Calculated properties

We ran SCAN+rVV10 on GaSb₃P₃As [#6] and found that its formation energy from the elements is 0.08 eV per atom.